* Y4Ir7Sn6 [Im-3m, #229]: r²SCAN density of states at the Fermi level 0.33 per eV per atom
* C10H16N2S2 [C2/c, #15]: r2SCAN+rVV10 shear elastic modulus 5.3 GPa, Young's modulus E 14.2 GPa, lateral contraction ratio ν 0.33, crystal density 1.44 g/cm^3, bulk modulus of elasticity 13.8 GPa, universal anisotropy 2.8
* PtCu4Zn5 [P4/mmm, #123]: r²SCAN ε2 at 3 eV excluding the intraband (Drude) term 10, ε2 at 5 eV excluding the intraband (Drude) term 6.1
* C17H15N3S2 [P-1, #2]: r2SCAN+rVV10 distance between the nearest hydrogen and nitrogen atoms 1.04 Å, distance between the nearest carbon and hydrogen atoms 1.08 Å, distance between the nearest carbon and nitrogen atoms 1.28 Å, shortest C–C bond length 1.33 Å, distance between the nearest carbon and sulfur atoms 1.67 Å
* NpTe2 [P4/nmm]: r2SCAN+rVV10 average QTAIM atomic volume of Np 22.6 Å^3, average QTAIM atomic volume of Te 33.6 Å^3
* Na2AgScI6 [R3]: r2SCAN+rVV10 Vzz(Ag) 13.2 ×10²¹ V/m², ηQ(Ag) 0.00, Vzz(Sc) 0.071 ×10²¹ V/m², ηQ(Sc) 0.00, modulus of the scandium nuclear quadrupole coupling e²Qq/h 0.377 MHz, highest nuclear quadrupole resonance frequency of scandium 0.081 MHz
* NiZrTeO6 [P-31c, #163]: r2SCAN+U rate of change of the band gap with pressure 26.4 meV/GPa, calculated bandgap volume deformation potential αV -3.45 eV, calculated slope of the minimum direct gap vs. ln(V/V0) -3.65 eV, logarithmic derivative of the magnetic moment with respect to volume 0.00, bulk modulus of elasticity 130 GPa
* Y2MnAl3 [P63/mmc, #194]: r²SCAN elastic stiffness C11 165 GPa, elastic stiffness C12 37.6 GPa, elastic stiffness C13 35.4 GPa, elastic stiffness C33 163 GPa, elastic stiffness C44 64.7 GPa
* YVSi [P4/nmm, #129]: r²SCAN heat of formation -0.6 eV/atom
* Rb2SrMnI6 [R-3, #148]: r2SCAN+U+rVV10 me* 6.70 m₀
* K3ReH8 [I-42m]: r2SCAN+SOC electronic band gap at the r2SCAN+SOC level 2.72 eV
* CeNiCl6 [P-31m, #162]: r2SCAN+U+rVV10 Ce 5d orbital occupancy per atom 2.0, Ce 4f orbital occupancy per atom 1.0, occupied Ce 4f band center relative to the valence band maximum -0.88 eV, Ni 3d orbital occupancy per atom 8.3, occupied Ni 3d band center relative to the valence band maximum -3.00 eV, Cl 3p orbital occupancy per atom 5.3
* Ag3SiI2F6 [C2/m, #12]: r²SCAN Fermi-level DOS including spin-orbit effects 0.39 per eV per atom
* LaMoB3 [P21/m, #11]: r²SCAN reflectivity (450 nm) 50 %, reflectivity (550 nm) 50 %, reflectivity (633 nm) 53 %, reflectivity (650 nm) 54 %
* Ni8SbP2 [C2/m, #12]: r²SCAN ε2 at 3 eV excluding the intraband (Drude) term 11, ε2 at 5 eV excluding the intraband (Drude) term 7.6
* C12H17Cl2N2O3Re [P1, #1]: r2SCAN+rVV10 average QTAIM atomic volume of N 10.5 Å^3, average QTAIM atomic volume of H 6.3 Å^3, average QTAIM atomic volume of Re 12.0 Å^3, average QTAIM atomic volume of C 8.9 Å^3, average QTAIM atomic volume of O 16.8 Å^3, average QTAIM atomic volume of Cl 30.7 Å^3